Computed values

| Compound | Space group | Case | Functional | Remark | Result |
|---|---|---|---|---|---|
| monoclinic HfO2 | P21/c | interstitial C, net spin 1 μB at charge +1 and 0 μB at charge 0 | r²SCAN | the host also self-traps holes; such barriers missed their lab check, and real ones can be far lower | classical h⁺ capture barrier (CCD curve crossing, q_initial = 0) 0.55 eV; nonradiative hole capture barrier in the Marcus approximation, charge state 0 before capture 0.36 eV |
| hexagonal GaN | - | complex formed by an In atom occupying a Ga lattice site and the N vacancy, net magnetization 0 μB (q = +3), 1 μB (q = +2) | r²SCAN | one charge would lose its carrier to a band; from an extrapolated curve; such barriers missed their lab check, and real ones can be far lower | classical thermal barrier for electron capture from the 1D configuration-coordinate model, starting charge state +3 1.18 eV; non-radiative electron-capture barrier by Marcus theory, starting from charge state +3 1.71 eV; nonradiative hole capture barrier in the Marcus approximation, charge state +2 before capture 0.53 eV |
| cubic In2O3 | - | Cu atom occupying an In lattice site, at the In site with 6 O neighbors (average distance 2.18 Å), spin moment 3 μB in the +1 charge state and 2 μB in the 0 charge state | HISS | the spin is unsure; the carrier changes its orbital on the way; from an extrapolated curve; such barriers missed their lab check, and real ones can be far lower | classical thermal barrier for electron capture from the 1D configuration-coordinate model, starting charge state +1 0.63 eV |
| InGaZnO4 | P2/m | Os atom occupying a Ga lattice site, cation-ordered structure, total magnetic moment 1 μB for q = +2 and 0 μB for q = +1 | HISS | the spin is unsure; from an extrapolated curve; such barriers missed their lab check, and real ones can be far lower | classical h⁺ capture barrier (CCD curve crossing, q_initial = +1) 0.49 eV |
| β-Si3N4 | P63/m | Y on Si's site, net spin 1 μB at charge 0 and 0 μB at charge -1 | r²SCAN | from an extrapolated curve; such barriers missed their lab check, and real ones can be far lower | classical h⁺ capture barrier (CCD curve crossing, q_initial = -1) 0.05 eV; nonradiative hole capture barrier in the Marcus approximation, charge state -1 before capture 0.06 eV |
| diamond (C) | - | substitutional Ni atom, net magnetization 3 μB (q = -1), 2 μB (q = -2) | r²SCAN | the carrier changes its orbital on the way; from an extrapolated curve; such barriers missed their lab check, and real ones can be far lower | classical thermal barrier for electron capture from the 1D configuration-coordinate model, starting charge state -1 0.01 eV |
| alpha-quartz SiO2 | P3221 | complex formed by a C atom occupying an O lattice site and interstitial H, net magnetization 0 μB (q = +1), 1 μB (q = 0) | HISS | such barriers missed their lab check, and real ones can be far lower | classical h⁺ capture barrier (CCD curve crossing, q_initial = 0) 0.26 eV; nonradiative hole capture barrier in the Marcus approximation, charge state 0 before capture 0.21 eV |
| diamond cubic Si | Fd-3m | B on Si's site next to Zn on Si's site, net spin 0 μB at charge -1 and 1 μB at charge -2 | HISS | the pair isn't bound at some charges; such barriers missed their lab check, and real ones can be far lower | classical thermal barrier for electron capture from the 1D configuration-coordinate model, starting charge state -1 0.01 eV; non-radiative electron-capture barrier by Marcus theory, starting from charge state -1 0.00 eV |
| 4H-SiC | - | interstitial N, spin magnetic moments of 1 and 0 μB in charge states 0 and -1, respectively, metastable in charge state 0 | DD-r²SCAN | the carrier changes its orbital on the way; the carrier moves to other atoms on the way, and a lower barrier may exist; such barriers missed their lab check, and real ones can be far lower | classical h⁺ capture barrier (CCD curve crossing, q_initial = -1) 0.83 eV; nonradiative hole capture barrier in the Marcus approximation, charge state -1 before capture 0.10 eV |
| monoclinic ZrO2 | - | Hg atom occupying a Zr lattice site, net magnetization 0 μB (q = +2), 1 μB (q = +1) | HISS | the host also self-traps holes; such barriers missed their lab check, and real ones can be far lower | classical h⁺ capture barrier (CCD curve crossing, q_initial = +1) 0.01 eV; nonradiative hole capture barrier in the Marcus approximation, charge state +1 before capture 0.01 eV |